| formula | space group | system | theory | remark | result |
|---|---|---|---|---|---|
| BaPd₂Ga | Pmmn | - | PBEsol | - | bulk modulus B0 57 GPa |
| Zr₂SeTe₃ | - | Hf replacing Zr (next to 6 Te) in a sheet, substitution level 1/12 | WC | - | computed ε(lowest unoccupied) − ε(highest occupied) 0.000 eV |
| Co3Pt2Al | - | (110) film, about 8 Å thick ({110} on the underlying tetragonal axes) | PBEsol | - | WF 5.06 eV |
| MgPd₂Ga | Fm3̄m | neutral Ga-on-Mg antisite, 32-atom supercell, referenced to the pure elements | PET-OMAD-S (machine-learned potential) | - | E_form 0.26 eV |
| VNiSi | Pnma | - | PBEsol | - | volume per atom 11.9 A^3/atom |
| Hf₄Ru₃Ir | - | thin film exposing the (100) face, ≈11-Å-thick layer, film plane {110} in the underlying cubic frame, outermost Ru exchanged for Pt | HSE06 | - | WF 4.04 eV |
| NaSe₂ (sodium tetraselenide) | I4̄2d | Te replacing Se (4-fold site), substitution level 1/32 | PET-OMAD-S (machine-learned potential) | - | substitutional energy 0.27 eV |
| MgMo3S4 | P-1 | Ca substituting for Mg, 1 in 4 | SevenNet-0 (machine-learned potential) | - | substitutional energy -1.31 eV |
| FrMnF₃ | Pm3̄m | - | PBEsol | - | maximum spin magnetic moment on a single atom 4.357 μB |
| LiInI4O12 | - | sheet | HISS | - | ionization potential (IP) 8.37 eV |
| Ti₂Cu₃Si (101̄0) | P6₃/mmc | 8.4 Å slab | HSE06 | - | density of states within about 0.2 eV of the Fermi energy 0.327 states/eV per atom; spin polarisation in the vicinity of the Fermi level 27.32 %; maximum spin magnetic moment on a single atom 1.329 μB |
| MgZrNi₂Bi₂ (110) | I4̄2d | 10.9 Å slab | LDA | - | WF 4.24 eV |
| BaAu₂InSn | I4̄m2 | - | r2SCAN | - | volume per atom 26.3 A^3/atom |
| HfPd2Te6 | P-3m1 | Pt substituting for Pd, 1 in 8 | r2SCAN+D3(BJ) | - | substitutional energy -0.34 eV |
| Mg₄Rh₂SnGe (112̄0) | P6̄m2 | 6.6 Å slab | PBEsol | - | density of states within about 0.2 eV of the Fermi energy 0.575 states/eV per atom |
| Sc₂SnAs | R3̄m | Ti replacing Sc, substitution level 1/14 | PBEsol | - | density of states within about 0.4 eV of the Fermi energy 0.406 states/eV per atom |
| Mo₂CoIr₂Si₄ | Imm2 | - | BEEF-vdW | doubtful: it includes the strain energy of another functional's geometry | enthalpy of mixing ΔH_mix from the Imm2 end members Mo₂Co₃Si₄ and Mo₂Ir₃Si₄ 21.66 meV atom⁻¹ |
| In₃GaP₃Sb | Amm2 | - | r2SCAN+SOC | - | hole eff. mass (directional harmonic avg.) 0.112 m_0 |
| δ′-Ti2N | I41/amd | (101) surface, 7.4 Å film | HSE06 | doubtful: it includes the strain energy of another functional's geometry | E_surf 2.67 J/m^2 |
| CdZn₃S₃Se | Amm2 | - | r2SCAN | - | lattice parameter along the a axis 3.920 Å; b-axis lattice constant 7.930 Å; c-axis lattice parameter 11.18 Å |
| TiRhZn | Cmcm | - | PET-OMat-S (machine-learned potential) | - | ΔEf -0.57 eV/atom |
| TiS₂ (titanium disulfide) | P3̄m1 | - | GFN1-xTB (tight binding) | doubtful: it relaxed to a cell whose proportions differ from the given one's by over 8% | density of states within about 0.4 eV of the Fermi energy 1.725 states/eV per atom |
| CoNi (001) | C2/m | 3.8 Å slab | r2SCAN | doubtful: it includes the strain energy of another functional's geometry | E_surf 2.34 J/m^2 |
| In2Ga3As3Sb2 | Cm | (010) surface, 8.5 Å film | PBEsol | - | ionization potential (IP) 4.75 eV |
| CaMg₆Cu₆ | P6/mmm | neutral vacant Mg site (15-fold site), supercell of 39 atoms | PBEsol | - | density of states within about 0.4 eV of the Fermi energy 0.451 states/eV per atom |
| Nb2Mo2CN3 | P2/m | (110) surface, 12.7 Å film | HSEsol | doubtful: it includes the strain energy of another functional's geometry | E_surf 2.84 J/m^2 |
| Pd₈Ag | - | thin film exposing the (100) face, ≈8-Å-thick layer, film plane {110} in the underlying cubic frame, outermost Pd exchanged for Pt | PBEsol | - | nearest-neighbor distance averaged over all atoms 2.672 Å; thickness t measured between outermost atomic centres 6.707 Å; distance from a substituted site to the nearest host atom in the film 2.664 Å |
| La₂ScPt₂ | P4/mbm | Co replacing Pt, substitution level 1/12 | r2SCAN | - | density of states within about 0.4 eV of the Fermi energy 0.957 states/eV per atom |
| Zr₃NbC₂N₂ | P6̄m2 | - | r2SCAN | - | computed bandgap 0.00 eV |
| MgScPt₄Si₂ | Amm2 | neutral Mg-on-Si antisite (9-fold site), 24-atom supercell, referenced to the pure elements | PBEsol | - | E_form 1.06 eV |
| Nb₃WMn₈ | P3m1 | Cu replacing Mn (site 2 of 4), substitution level 1/24 | HSE06 | doubtful: the cells may differ in a second way, such as a distortion that only some of them made, so their differences needn't come from the stated change | substitutional energy -1.81 eV |
| Ti₂MnRh₂CuGa₂ | P4̄m2 | neutral Mn-on-Ga antisite, 32-atom supercell, referenced to the pure elements | BEEF-vdW | doubtful: it includes the strain energy of another functional's geometry | E_form 1.29 eV |